First-principles data

formula	space group	method	remark	top optical phonon [cm-1]
spinel AgIn5S8	-	r²SCAN	without LO-TO splitting	366
calcium gallium telluride (CaGa2Te4)	No. 82	r2SCAN+rVV10	has imaginary modes; without LO-TO splitting	221